According to DFT (PBEsol), Mg4In2SbAs [P4/mmm] has a density of 4.962 g/cm^3, an average nearest-neighbor distance of 3.052 Å, an a of 4.636 Å, a unit-cell edge length c of 8.153 Å and a mean distance d_avg of the 13 nearest atoms from the Mg site of 3.206 Å. According to DFT (PBE), CaHfO2F2 [R3m] has a density of 6.361 g/cm^3, an average nearest-neighbor distance of 2.170 Å, an a of 3.721 Å, a unit-cell edge length c of 18.84 Å and a mean distance d_avg of the 8 nearest atoms from the Ca site of 2.426 Å.